First-principles data

compound & case & theory & remark & ΔG‡ component at 25 °C from the electronic energy in vacuum [kJ mol⁻¹] & continuum solvation correction ΔΔG_solv to the free-energy barrier at 25 °C [kJ mol⁻¹] & zero-point correction to the Gibbs free energy barrier at 25 °C [kJ mol⁻¹] & ΔH_therm contribution to ΔG‡(25 °C) [kJ mol⁻¹] & entropy term (-TΔS) of the free energy barrier at 25 °C [kJ mol⁻¹] \\
\hline
the aqueous cleavage of the Al-O bond of Al(OH)2(H2O)-OAl(OH)2(H2O) (a cluster model of Al2O3) by oxalic acid & 3 further explicit waters, etchant at 1 mol/L, a path on which the metal first binds the new group & ωB97M-V/SMD//B3LYP-D4 & this method missed its lab check; the metal has fewer neighbors than in many solids, so may react far more easily than its film; the metal may hold too few waters; ωB97M-V's barriers on metals are below measured ones; forms with a further bridge, which can be much lower, were left out & 48.4 & 27.0 & -1.4 & -4.5 & 9.2 \\